Compound; Space group; Functional; Remark; Energy of mixing from In2GaAlSb4 and In2GaAlAs4 in the Pmm2 structure [meV/atom]
In₂GaAlSbAs₃; Pmm2; HSE03; doubtful: it includes the strain energy of another functional's geometry; 10.46
In₄Ga₂Al₂Sb₃As₅; Amm2; DFT-HSE06; doubtful: it includes the strain energy of another functional's geometry; 21.17